DFT results

Within HSE06 hybrid DFT, NaCaLaBr6 in P3 is found to have a calculated Eg (direct) of 5.113 eV.

rhombohedral CdHfO3 (cadmium hafnate) in R-3 (on the lattice of ZnHfO3) was studied in HSE06 hybrid DFT, where its calculated Eg (direct) equals 5.397 eV.